According to hybrid DFT (HSE06), W$_2$V$_5$Ti [I4/mmm] (remark: doubtful: it includes the strain energy of another functional's geometry) has a formation energy from the elements of 0.0 eV atom⁻¹. At the DFT (r2SCAN) level, Cu$_2$AgSc$_2$ [I4/mmm] shows a formation energy from the elements of -0.2 eV atom⁻¹. According to BEEF-vdW, CoPdHf [I4mm] has a formation energy from the elements of -0.4 eV atom⁻¹. According to DFT-PBEsol, Al5P2AsSb2 [R3m] has a formation energy from the elements of -0.3 eV atom⁻¹. At the DFT-PBEsol level, GaYBr$_6$ [Fm-3m] shows a formation energy from the elements of -1.3 eV atom⁻¹. According to DFT-PBEsol, SnAu$_3$Mg$_4$ [R-3m] has a formation energy from the elements of -0.5 eV atom⁻¹. At the SevenNet-0 (machine-learned potential) level, CuInSb [F-43m] shows a formation energy from the elements of 0.0 eV atom⁻¹. At the WC level, SnCdPb$_2$Te$_4$ [R-3m] (remark: doubtful: it includes the strain energy of another functional's geometry) shows a formation energy from the elements of -0.3 eV atom⁻¹. At the DFT (r2SCAN) level, NiBaS$_2$O$_8$ [R-3] shows a formation energy from the elements of -2.0 eV atom⁻¹. At the DFT (r2SCAN) level, Zr$_4$P [Pm-3m] shows a formation energy from the elements of -0.4 eV atom⁻¹. At the DFT (r2SCAN) level, AlIn$_3$O [Pm-3m] shows a formation energy from the elements of -0.1 eV atom⁻¹. At the LAK level, SrRh2Ga2 [Fddd] (remark: doubtful: it includes the strain energy of another functional's geometry) shows a formation energy from the elements of -0.8 eV atom⁻¹. According to DFT (LDA), USbTe [I4/mmm] has a formation energy from the elements of -0.4 eV atom⁻¹. At the optB88-vdW level, TaMoTiSe$_6$ [P3m1] (remark: doubtful: it includes the strain energy of another functional's geometry) shows a formation energy from the elements of -0.8 eV atom⁻¹. According to optB88-vdW, Mo$_5$Ta$_2$ [C2/m] (remark: doubtful: it includes the strain energy of another functional's geometry) has a formation energy from the elements of -0.1 eV atom⁻¹. According to TPSS, CsKCa2As2 [P4mm] (remark: doubtful: it includes the strain energy of another functional's geometry) has a formation energy from the elements of -0.9 eV atom⁻¹.